First-principles data

Be₂Zn₂STe₃ (space group Pmm2, no. 25) (at 2 GPa) was studied in HSE06, where its cell length a equals 3.971 angstrom, its cell parameter along the b axis equals 4.000 angstrom, its lattice parameter c equals 11.33 angstrom, its density ρ equals 5.200 g/cc, its average nearest-neighbor distance ⟨dNN⟩ equals 2.404 angstrom and its shortest Te–X distance (X in the first shell) equals 2.417 angstrom.
Within PBEsol, BaCeCo2O6 (space group P4/mmm) is found to have a cell length a of 3.811 angstrom, a lattice parameter c of 7.521 angstrom, a density ρ of 7.467 g/cc, an average nearest-neighbor distance ⟨dNN⟩ of 2.039 angstrom, a shortest O–X distance (X in the first shell) of 1.870 angstrom and a maximum first-shell O–neighbour separation r_max of 1.919 angstrom.
AgCdGaTe₂Se (space group Cc, no. 9) (-3% biaxial strain in the (100) plane) was studied in HSE06, where its cell length a equals 7.876 angstrom, its cell parameter along the b axis equals 12.71 angstrom, its lattice parameter c equals 7.469 angstrom, its density ρ equals 5.908 g/cc, its average nearest-neighbor distance ⟨dNN⟩ equals 2.544 angstrom and its shortest Cd–X distance (X in the first shell) equals 2.637 angstrom.
Within r²SCAN, Ta₃W₂Mo₃ (space group Pmmm, no. 47) (+2% biaxial strain in the (001) plane) is found to have a cell length a of 4.616 angstrom, a cell parameter along the b axis of 4.636 angstrom, a lattice parameter c of 6.327 angstrom, a density ρ of 14.70 g/cc, an average nearest-neighbor distance ⟨dNN⟩ of 2.793 angstrom and a shortest Mo–X distance (X in the first shell) of 2.787 angstrom.
Sc₃SbTe₂ (space group C2/m, no. 12) (Immm order) was studied in r²SCAN, where its cell length a equals 7.204 angstrom, its cell parameter along the b axis equals 12.54 angstrom, its lattice parameter c equals 4.172 angstrom, its density ρ equals 5.526 g/cc and its average nearest-neighbor distance ⟨dNN⟩ equals 2.908 angstrom.
Within PBEsol, FePd₅Sb (space group P4/mmm, no. 123) (-1.5% uniaxial strain along [110]) is found to have a cell length a of 3.884 angstrom, a lattice parameter c of 7.390 angstrom, a density ρ of 10.57 g/cc, an average nearest-neighbor distance ⟨dNN⟩ of 2.671 angstrom, a shortest Sb–X distance (X in the first shell) of 2.658 angstrom and a maximum first-shell Sb–neighbour separation r_max of 2.658 angstrom.
MnNi₁₀ (space group C2/m, no. 12) was studied in PBEsol, where its cell length a equals 12.55 angstrom, its cell parameter along the b axis equals 3.479 angstrom, its lattice parameter c equals 5.501 angstrom, its density ρ equals 9.197 g/cc, its average nearest-neighbor distance ⟨dNN⟩ equals 2.440 angstrom and its angle between the a and c axes of the conventional cell equals 105.2 degrees.
PbS₃ (space group P2₁/m, no. 11) (at 6 GPa) was studied in r2SCAN+rVV10, where its cell length a equals 5.275 angstrom, its cell parameter along the b axis equals 4.103 angstrom, its lattice parameter c equals 8.212 angstrom, its density ρ equals 5.915 g/cc, its average nearest-neighbor distance ⟨dNN⟩ equals 2.286 angstrom and its shortest S–X distance (X in the first shell) equals 1.893 angstrom.